When the (11$\bar{2}$0) surface of rhombohedral nickel monosulfide (14.1 Å film) is calculated with optB86b-vdW (remark: doubtful: it includes the strain energy of another functional's geometry), the surface energy σ is 0.91 J m⁻². We ran RPBE on the (1 0 0) surface of NaAlSi (space group P4/nmm) (8.2 Å film) (remark: doubtful: it includes the strain energy of another functional's geometry) and found that its surface energy σ is 0.54 J m⁻². When the (0 1 0) surface of sodium bismuth disulfide (space group Fdd2) (11.6 Å film) is calculated with GGA-PBE (remark: doubtful: it includes the strain energy of another functional's geometry), the surface energy σ is 0.24 J m⁻². When the (11$\bar{2}$0) surface of InGa$_{2}$PAs$_{2}$ (space group P3m1) (6.2 Å film) is calculated with GGA-PBE, the surface energy σ is 0.54 J m⁻². When the (11$\bar{2}$0) surface of ordered Cd$_{0.5}$Hg$_{0.5}$S (space group P3m1) (8.4 Å film) is calculated with GGA-PBE, the surface energy σ is 0.22 J m⁻². In the lab, the (110) surface of InP (F-43m) shows a surface energy of 0.86 J/m² (single crystal, (110) face, indentation bend fracture). When the (110) surface of zinc-blende InP (space group F-43m) (4.2 Å film) is calculated with GGA-PBEsol, the surface energy σ is 0.56 J m⁻². We ran SevenNet-l3i5 (machine-learned potential) on the (1 1 0) surface of ordered Mg$_{0.5}$Zn$_{0.5}$O (space group P4/mmm) (8.6 Å film) and found that its surface energy σ is 0.68 J m⁻². We ran LDA on the (0001) surface of rhombohedral elemental antimony (11.0 Å film) and found that its surface energy σ is 0.36 J m⁻². We ran SevenNet-l3i5 (machine-learned potential) on the (1 0 0) surface of TiVO$_{4}$ (space group Cmmm) (12.8 Å film) and found that its surface energy σ is 0.39 J m⁻². When the (1 0 0) surface of ruthenium disulphide (space group Pnnm) (9.0 Å film) is calculated with PET-OMat-S+D3(BJ) (machine-learned potential), the surface energy σ is 1.98 J m⁻². We ran PET-OMat-S (machine-learned potential) on the (0 0 1) surface of Mo$_{2}$CoS$_{4}$ (space group C2/m) (10.8 Å film) and found that its surface energy σ is 1.63 J m⁻². We ran GGA-PBE on the (0 1 0) surface of ordered Ga$_{0.4}$Al$_{0.6}$ (space group C2/m) (7.4 Å film) and found that its surface energy σ is 0.71 J m⁻². When the (0001) surface of t-tellurium (10.0 Å film) is calculated with GGA-PBE, the surface energy σ is 0.33 J m⁻². We ran GGA-PBE on the (11$\bar{2}$0) surface of ordered Ga$_{0.6}$Al$_{0.4}$Sb (space group R3m) (4.4 Å film) and found that its surface energy σ is 0.39 J m⁻². We ran GGA-PBE on the (11$\bar{2}$0) surface of AgAl (space group R$\bar{3}$m) (7.4 Å film) and found that its surface energy σ is 0.78 J m⁻². When the (1 0 0) surface of D022 zirconium trialuminide (space group I4/mmm) (4.0 Å film) is calculated with GGA-PBEsol (remark: doubtful: it includes the strain energy of another functional's geometry), the surface energy σ is 1.87 J m⁻². We ran GGA-PBEsol on the (010) surface of Ir3Rh (space group C2/m) (6.8 Å film) and found that its surface energy σ is 3.25 J m⁻². When the (1 0 0) surface of ordered PdGe$_{0.5}$Si$_{0.5}$ (space group Pmn2$_{1}$) (5.2 Å film) is calculated with r²SCAN (remark: doubtful: it includes the strain energy of another functional's geometry), the surface energy σ is 1.20 J m⁻². We ran r2SCAN+rVV10 on the (1 0 0) surface of orthorhombic AIS (10.5 Å film) and found that its surface energy σ is 0.55 J m⁻². When the (0 1 0) surface of marcasite-type copper diselenide (6.1 Å film) is calculated with r²SCAN (remark: doubtful: it includes the strain energy of another functional's geometry), the surface energy σ is 0.16 J m⁻². When the (11-20) surface of InAlPAs (space group R3m) (4.1 Å film) is calculated with GGA-PBE (remark: doubtful: it includes the strain energy of another functional's geometry), the surface energy σ is 0.52 J m⁻². When the (1 1 0) surface of chalcopyrite copper gallium selenide (5.9 Å film) is calculated with GGA-PBE (remark: doubtful: it includes the strain energy of another functional's geometry), the surface energy σ is 0.38 J m⁻². We ran PET-MAD-S 1.6 (machine-learned potential) on the (010) surface of In5P3As2 (space group Cm) (6.4 Å film) and found that its surface energy σ is 0.71 J m⁻². When the (1 0 0) surface of alpha-magnesium dihydride (13.5 Å film) is calculated with PBE+D3 (remark: doubtful: it includes the strain energy of another functional's geometry), the surface energy σ is 0.79 J m⁻².